First-principles data

r2SCAN+rVV10 predicts that the etch step *SbH + HCl(g) → Cl (on 1 Ga) + *SbH-H (HCl splitting its H-Cl bond; once the site has reacted with 1 HCl) on GaSb(110) (clean surface) (1.58 nm² slab model) has a Sb-H distance at the transition state (a bond that the reaction forms) of 1.95 Å, a scissile Cl–H bond length in the transition structure of 1.69 Å and a lower bound on the wavenumber of the unstable (imaginary) mode at the TS of 502 cm^-1.